{"compound": "L12 La3In", "space_group": "Pm-3m", "system": "(111) surface, 14.7 Å film", "method": "r²SCAN", "electron work function [eV]": 3.0}
{"compound": "MnP-type NiSi", "space_group": "Pnma", "system": "(100) surface, 7.7 Å film", "lab value": "NiSi (Pnma): work function = 4.7 eV", "method": "revPBE", "electron work function [eV]": 4.6}